Simulation summary

compound; symmetry; theory; result
Li5NpO6; C2/m, no. 12; DFT-r2SCAN; "shortest Np–O bond length 1.97 Å; shortest Li–O bond length 2.10 Å"
Ga2Te2Se; Cc, no. 9; r²SCAN+rVV10; "hole eff. mass (10° from c) 0.22 m₀; hole effective mass at 10° from the normal to the bc plane 1.2 m₀; hole effective mass along b 3.3 m₀"
Heusler YPd2Pb; Fm-3m, no. 225; DFT-r2SCAN; "σ_abs/V for a small spherical nanoparticle in water at λ = 400–700 nm 24 μm²/μm³; σ_abs/V for a small spherical nanoparticle in water at λ = 700–1350 nm 6.0 μm²/μm³"
RbFeIrO6; C2, no. 5; r²SCAN+U; electron effective mass 4.50 m₀
TiP2H8Br6; P-3m1, no. 164; r²SCAN+rVV10; "shortest P–H bond length 1.40 Å; shortest Ti–Br bond length 2.52 Å"
CeAu2Br6; C2/c; r²SCAN+rVV10; "hull distance 87 meV per atom; atomisation energy per atom 3.28 eV/atom; calculated density 5.93 g cm⁻³; DFT+SOC formation energy -0.947 eV/atom"
RhCu2Zn; I-4m2; DFT-r2SCAN; "real part of the dielectric constant at a wavelength of 633 nm -4.1; imaginary permittivity ε″ at 633 nm 19"
SrMoSbO6; P-31c, no. 163; r²SCAN+U; energy offset ΔE to the next same-spin valence band 0.00 eV